compound  symmetry  theory  remark  mixing enthalpy with respect to I-4 AlAsO4 and I-4 AlPO4 [meV per atom]
Al4As3PO16  No. 82  PBE  doubtful: it includes the strain energy of another functional's geometry  1.954